Simulation summary

Calculations on RbKCa2Sb2 in P4mm with rSCAN yield a calculated band gap Eg of 1.87 eV. With HSE06, we obtain for the (100) surface of BaAg2Sn2 in I4/mmm (7.2 Å film) a calculated band gap Eg of 0.00 eV. Calculations on the (100) facet of tetragonal NbMoN in P4/nmm (12.3 Å film) with r²SCAN+SOC yield a calculated band gap Eg of 0.00 eV. With r2SCAN, we obtain for the (11-20) surface of Mg2Pd4In3 in P-3m1 (4.5 Å film) a calculated band gap Eg of 0.00 eV. With rev-vdW-DF2, we obtain for tetragonal IrGa4Al in I4/mcm a calculated band gap Eg of 0.00 eV. With HSE06, we obtain for the (10-10) facet of trigonal Ti5V7 in P-3m1 (8.6 Å film) a calculated band gap Eg of 0.00 eV. Calculations on hexagonal Sc3Zn4Si2 in P-62m with r²SCAN+D3(BJ)-ATM yield a calculated band gap Eg of 0.00 eV. Calculations on the (001) surface of Hf2NiC in Cmcm (10.1 Å film) with HSE06 yield a calculated band gap Eg of 0.00 eV.